Within HSE06, nitrogen vacancy near the Al2O3/Al0.25Ga0.75N(0001) interface (0.9 Å into the Al0.25Ga0.75N from interface 2 (N-face (000-1) Al0.25Ga0.75N against Al2O3), site bonded to 1 Al + 3 Ga) (remark: one site in one model; a metastable level; this method missed its lab check) is found to have a vertical trap level above EV of Al0.25Ga0.75N, charge state +2 → +1 of 2.09 eV, an energy gained by relaxing the defect in charge state +1 from the geometry of charge state +2 of 1.09 eV, a vertical trap level above EV of Al0.25Ga0.75N, charge state +1 → +2 of -0.03 eV, an energy gained by relaxing the defect in charge state +2 from the geometry of charge state +1 of 1.03 eV and a configuration coordinate displacement ΔQ for the +2/+1 transition of 3.7 amu^½ Å.